Q: What does r2SCANh give for CuMg$_{16}$Sr$_7$P$_{16}$ (Cm, #8)?
A: The net magnetic moment μ is 0.00 Bohr magnetons per atom.